DFT results

crystal	system	functional	remark	result
O adsorbed as a single atom on Ru(0001) carrying 1.9 CH3C(NCH3)2 fragments/nm²	1.59 nm² cell, Me-amd: N,N'-dimethylacetamidinate	rev-vdW-DF2	this method missed its lab check on clean surfaces	formation energy (against H2O(g) and H2(g)) -0.63 eV
Al(N(CH3)2)(acac) adsorbed on Al-terminated Ni2Al3(10-11)	acac: acetylacetonate	optB88-vdW//rev-vdW-DF2	the same calculation in rev-vdW-DF2 missed its lab check	formation energy (against Al(s), CH4(g), H2O(g), NH3(g) and H2(g)) 2.18 eV
extra oxygen atom in an interstitial position near the SiO2/SiC(11-20) boundary (4H polytype)	0.0 Å into the amorphous SiO2 from interface 1, bonded to 3 Si at charge +2, bonded to 2 Si at charge -2, Fermi level at the VBM of 4H-SiC, against O2 molecules	DFT-r2SCAN	one site in one model; includes a wider rearrangement of the stack; the defect moves or rebonds away from this site; its depth differs with its charge; not checked against measurements	formation energy (charge +2) -2.33 eV; formation energy (charge +1) -1.42 eV
atomic Si adsorbed on Si-terminated tetragonal WSi2(112) precovered with 4.8 Cl per nm²	1.24 nm² cell	rev-vdW-DF2	this method missed its lab check on clean surfaces	formation energy (against SiH4(g) and H2(g)) -0.27 eV; change in adsorption energy from the clean surface (positive if weaker) -0.11 eV
Zr(CH3)Cp2 adsorbed on Al-terminated D023-ZrAl3(110)	-	rev-vdW-DF2	this method missed its lab check	formation energy (against Zr(s), CH4(g) and H2(g)) 9.05 eV
cyclic surface species [CH(SiI2)CHCHCHCH] on the Si termination of Mo5Si3(110)	-	RPBE//rev-vdW-DF2	the same calculation in rev-vdW-DF2 missed its lab check; some starts fell apart, so it may be short-lived	formation energy (against HI(g), SiH4(g), CH4(g) and H2(g)) 4.71 eV
near-interface Ga vacancy, SiO2 on (1-100) GaN	4.3 Å into the GaN from interface 2, at a site bonded to 4 N, Fermi level at the VBM of GaN, against α-Ga	DFT-HSE06	one site in one model; a hybrid's energy for a metal is a doubtful reference; not checked against measurements	formation energy (charge 0) 7.74 eV; formation energy (charge -1) 9.10 eV; formation energy (charge -2) 10.97 eV; formation energy (charge -3) 13.38 eV
atomic H adsorbed on Al-terminated γ-TiAl(110) precovered with 21.2 F per nm²	1.37 nm² cell	r2SCAN+rVV10//rev-vdW-DF2	the same calculation in rev-vdW-DF2 missed its lab check on clean surfaces; the surface itself rearranges; the layer rearranges into a lower form than its reference; an adsorbed state may be short-lived; may include a further rebuilding of the surface; the layer is metastable; the slab's lower magnetic state isn't used	formation energy (against H2(g)) -0.66 eV; change in adsorption energy from the clean surface (positive if weaker) -0.02 eV
atomic O on Cl-precovered Rh(211) (5.6 Cl/nm²)	1.07 nm² cell	optB88-vdW//rev-vdW-DF2	the same calculation in rev-vdW-DF2 missed its lab check on clean surfaces	formation energy (against H2O(g) and H2(g)) 0.96 eV; change in adsorption energy from the clean surface (positive if weaker) 0.93 eV
Zn_Hf defect near the interface between amorphous HfO2 and the amorphous InGaZn4O7 beneath it	1.7 Å into the amorphous HfO2 from interface 1, at a site bonded to 7 O, Fermi level at the VBM of amorphous InGaZn4O7, against hcp Zn and hcp Hf	DFT-HSE06	one site in one model; includes a wider rearrangement of the stack; a hybrid's energy for a metal is a doubtful reference; not checked against measurements	formation energy (charge -1) 10.99 eV
F interstitial in amorphous In-Ga-Zn-O (In:Ga:Zn = 2:2:1)	mean over 4 sites with 3 In around the defect's anion, Fermi level at the conduction band minimum, against ½F2	DFT-HSE06	a learned potential made the glass; not checked against measurements	formation energy (charge -1) -3.27 eV
SiF3 adsorbed on an IrSi(011) slab (axes b < a < c), Si-terminated and precovered with 5.1 Cl per nm²	1.57 nm² cell	optB88-vdW//rev-vdW-DF2	the same calculation in rev-vdW-DF2 missed its lab check on clean surfaces	formation energy (against HF(g), SiH4(g) and H2(g)) -4.69 eV; change in adsorption energy from the clean surface (positive if weaker) 0.54 eV
adsorbed CHCCHCC on IrAl(110) (mixed Al/Ir termination, Al precoverage 15.6 nm⁻²)	1.02 nm² cell	r2SCAN+rVV10//rev-vdW-DF2	the same calculation in rev-vdW-DF2 missed its lab check on clean surfaces; the surface itself rearranges	formation energy (against CH4(g) and H2(g)) 7.90 eV; change in adsorption energy from the clean surface (positive if weaker) 0.32 eV
oxygen vacancy near the a-Y2O3/a-SiO2 interface	4.3 Å into the amorphous SiO2 from interface 1, at a site bonded to 2 Si, Fermi level at the VBM of amorphous Y2O3, against O2 molecules	DFT-HSE06	one site in one model; not converged with the cell's size; not checked against measurements	formation energy (charge +2) 2.22 eV
COOH adsorbed on Ir(211) precovered with 1.6 (EtCp) per nm²	1.82 nm² cell	optB88-vdW//rev-vdW-DF2	the same calculation in rev-vdW-DF2 missed its lab check on clean surfaces	formation energy (against H2O(g), CH4(g) and H2(g)) 0.54 eV
CH3CCH3 adsorbed on Al/Cu-terminated θ-CuAl2(101)	-	optB88-vdW//rev-vdW-DF2	the same calculation in rev-vdW-DF2 missed its lab check	formation energy (against CH4(g) and H2(g)) 2.35 eV
oxygen vacancy near the a-Al2O3/a-SiO2 interface	3.2 Å into the amorphous Al2O3 from interface 2, at a site bonded to 3 Al, Fermi level at the VBM of amorphous Al2O3, against O2 molecules	HISS	one site in one model; not converged with the cell's size; an unsure charge correction; a lower structure may be missing; not checked against measurements	formation energy (charge +2) -2.05 eV
AlH(CH3) on the CO-modified RuAl(100) slab (aluminum termination, initial CO surface density 11.2 per nm²)	1.07 nm² cell	rev-vdW-DF2	this method missed its lab check on clean surfaces; the layer rearranges into a higher form than its reference, and a lower one may exist; an adsorbed state may be short-lived	formation energy (against Al(s) and CH4(g)) 0.85 eV
P-site vacancy close to the Al2O3/InP(001) interface (In-terminated substrate)	1.9 Å into the InP from interface 2, the lower cation-terminated (001) face of InP against Al2O3, at a site bonded to 4 In, Fermi level at the VBM of InP, against black P	DFT-r2SCAN	one site in one model; includes a wider rearrangement of the stack; not checked against measurements	formation energy (charge 0) 1.77 eV
O_i near the SiO2/Si0.5Ge0.5(001) interface, Si0.5Ge0.5 coherently strained to Si	0.4 Å into the Si0.5Ge0.5 from interface 1, bonded to 1 Ge + 1 Si at charge 0, Fermi level at the VBM of Si0.5Ge0.5, against O2 molecules	HISS	one site in one model; includes a wider rearrangement of the stack; not checked against measurements	formation energy (charge 0) -3.02 eV
Ta_Hf defect near the interface between amorphous HfO2 and the amorphous SiO2 beneath it	0.1 Å into the amorphous HfO2 from interface 2, at a site bonded to 7 O, Fermi level at the VBM of amorphous HfO2, against bcc Ta and hcp Hf	HISS	one site in one model; includes a wider rearrangement of the stack; a hybrid's energy for a metal is a doubtful reference; not checked against measurements	formation energy (charge +1) -1.65 eV; formation energy (charge 0) 3.17 eV; formation energy (charge -1) 7.99 eV
interstitial H near the interfaces of Hf0.5Zr0.5O2 over SiO2 on Si(001)	0.7 Å into the amorphous SiO2 from interface 2, the first interface of SiO2 with Hf0.5Zr0.5O2, bonded to 1 O at charge +1, bonded to 1 Hf at charge -1, Fermi level at the VBM of Si, against H2 molecules	HISS	one site in one model; the H stays a proton, with its electrons on the stack's own atoms; not checked against measurements	formation energy (charge 0) 2.18 eV
Me-amd adsorbed on Si-terminated NiSi2(111) precovered with 5.2 CH3 per nm²	1.15 nm² cell, Me-amd: N,N'-dimethylacetamidinate	optB88-vdW//rev-vdW-DF2	the same calculation in rev-vdW-DF2 missed its lab check on clean surfaces	formation energy (against CH4(g), NH3(g) and H2(g)) 3.25 eV; change in adsorption energy from the clean surface (positive if weaker) 0.36 eV
Al(CH3CH(CH2)CH3)2Cp adsorbed on Al/Cu-terminated η2-CuAl(001) (axes b < c < a)	-	r2SCAN+rVV10//rev-vdW-DF2	the same calculation in rev-vdW-DF2 missed its lab check; an adsorbate's ring lies on the surface, and has nearly left its metal	formation energy (against Al(CH3CH(CH2)CH3)2Cp(g)) -1.81 eV; formation energy (against Al(s), CH4(g) and H2(g)) 10.45 eV